Simulation summary

hexagonal close-packed elemental ruthenium by DFT (PBEsol) → density of states within about 0.2 eV of the Fermi level 0.773 states/eV per atom, mean Fermi velocity 7.072 10⁵ m/s, shear modulus (Hill average) 216.8 GPa, Young's modulus (Hill average) 539.3 GPa, elastic constant C11 633.0 GPa, elastic constant C12 207.3 GPa; vs measured: shear modulus = 168.6 GPa, Young's modulus = 413.8 GPa (hcp), C11 = 576.3 GPa (hexagonal, single crystal, 293 K, ultrasonic), C12 = 188 GPa (hcp, 300 K)
Al8CaY [Cmmm] by DFT (PBE) → density of states within about 0.2 eV of the Fermi level 0.540 states/eV per atom
AgC2Sc [P4/nmm], pressurized to 4 GPa by DFT (LDA) → density of states within about 0.2 eV of the Fermi level 0.202 states/eV per atom
CaP2Ru2 [I4/mmm], in the unit cell of CaFe2P2 by DFT (PBEsol) → density of states within about 0.2 eV of the Fermi level 0.427 states/eV per atom, Drude plasma energy (mean over directions) 4.931 eV, Drude plasma energy (in the basal plane) 4.349 eV, Drude plasma energy (along c) 5.926 eV, resistivity times mean free path, ρλ (mean over directions) 12.07 10⁻¹⁶ Ω m², resistivity times mean free path, ρλ (in the basal plane) 14.87 10⁻¹⁶ Ω m²
HfMoN2 [P-3m1] by revPBE → density of states within about 0.2 eV of the Fermi level 0.267 states/eV per atom, mean Fermi velocity 3.920 10⁵ m/s
CuGdSb [P6_3/mmc] by DFT (PBEsol) (remark: doubtful) → density of states within about 0.2 eV of the Fermi level 1.317 states/eV per atom, spin polarisation near the Fermi level -62.18 %
Ga4Sr [I4/mmm] by LDA (VWN) → density of states within about 0.2 eV of the Fermi level 0.271 states/eV per atom
Cu [Fm-3m] by DFT (PBE) → density of states within about 0.2 eV of the Fermi level 0.293 states/eV per atom, mean Fermi velocity 11.26 10⁵ m/s, shear modulus (Hill average) 53.35 GPa, Young's modulus (Hill average) 142.6 GPa, elastic constant C11 179.9 GPa, elastic constant C12 128.6 GPa; vs measured: shear modulus = 46.4 GPa (fcc), Young's modulus = 129.8 GPa (298 K, OFHC grade), C11 = 169 GPa (cubic, 298 K), C12 = 121 GPa (fcc, single crystal)
Hf2TiNb2N5 [Immm], +1.5% biaxial strain in the (010) plane by DFT (PBEsol) → density of states within about 0.2 eV of the Fermi level 0.438 states/eV per atom, energy relative to the unstrained cell 10.35 meV/atom, mean in-plane stress, positive in tension 10.15 GPa
AgCo [P3m1] by DFT (LDA) → density of states within about 0.2 eV of the Fermi level 0.628 states/eV per atom, mean Fermi velocity 4.437 10⁵ m/s, spin polarisation near the Fermi level -48.98 %, largest spin moment on one atom 1.635 μB
MoReS2Se2 [P3m1] by PBE+D3(BJ) → density of states within about 0.2 eV of the Fermi level 0.491 states/eV per atom
Nb4AsP3 [C2], +2% uniaxial strain along [010] by DFT (PBEsol) (remark: doubtful) → density of states within about 0.2 eV of the Fermi level 0.135 states/eV per atom